First-principles data

Formula & Space group & Case & Functional & Remark & Surface energy [J/m2] \\
\hline
CoCr₂Se₄(110) slab & C2/m & 10.2 Å slab & MACE-MPA-0 (machine-learned potential) & - & 0.5 \\
RbGeF₂Cl(010) slab & P2₁/m & 15.0 Å slab & HSE06 & - & 0.1 \\
SrMgSe₂(112̄0) slab & R3̄m & 10.3 Å slab & HISS & doubtful: it includes the strain energy of another functional's geometry & 0.7 \\
Ta₂AlC MAX phase(101̄0) slab & P6₃/mmc & 13.3 Å slab & GGA-PBEsol & - & 3.3 \\
Sc4AsTe3 & I4/mmm & (100) surface, 11.4 Å film & GGA-PBEsol & - & 0.4 \\
NaNiO₂(010) slab & Pmmn & 4.5 Å slab & GGA-PBEsol & - & 0.4 \\
RbScS₂(112̄0) slab & R3̄m & 5.7 Å slab & PET-OMat-S (machine-learned potential) & - & 0.5 \\
Fe2PdNi & I4/mmm & (100) surface, 9.0 Å film & LDA & doubtful: it includes the strain energy of another functional's geometry & 2.7 \\